First-principles data

1. C<sub>13</sub>H<sub>9</sub>AuCl<sub>3</sub>N [P-1]: r2SCAN+rVV10 mean Bader effective charge Q<sub>B</sub> of N -1.24 e, mean Bader effective charge Q<sub>B</sub> of H 0.09 e, mean Bader effective charge Q<sub>B</sub> of Au 0.87 e, mean Bader effective charge Q<sub>B</sub> of C 0.06 e, mean Bader effective charge Q<sub>B</sub> of Cl -0.41 e